Calculated properties

When NaRhS2 in R-3m is calculated with DFT-LDA, the formation energy is -1.05 eV per atom.